Simulation summary

## HfZrO4 (Pc), Ta replacing Hf next to Sr replacing Hf, polar orthorhombic phase, Hf and Zr in alternate (001) planes, charge -1, atom: Sr with 8 O at 2.26 to 3.08 Å, part of the defect
r²SCAN results
ground-state Bader charge of Sr: 1.59 e

## single Sr atom on a suspended 1T-PtSe2 monolayer containing a single Pt vacancy, relaxed adsorption geometry, approach from above
r2SCAN+rVV10 results
remark: the atom pulls one of the sheet's from its place
Bader partial charge of strontium: 1.50 e
Hirshfeld magnetic moment of Sr: 0.00 Bohr magnetons
net magnetic moment (spin): 0.0 Bohr magnetons
shortest strontium–selenium distance: 2.87 angstrom

## one Sr atom on free-standing monolayer 1H-MoTe2 with one Te vacancy in the upper face, where it lands from below
r2SCAN+rVV10 results
Bader partial charge of strontium: 1.46 e
Hirshfeld magnetic moment of Sr: 0.01 Bohr magnetons
net magnetic moment (spin): 2 Bohr magnetons
shortest strontium–tellurium distance: 3.08 angstrom

## one strontium atom on an unsupported 1T-phase TiS2 monolayer with one sulfur vacancy on the upper side, as adsorbed, bottom-side approach
r2SCAN+rVV10 results
Bader partial charge of strontium: 1.57 e
shortest strontium–sulfur distance: 2.73 angstrom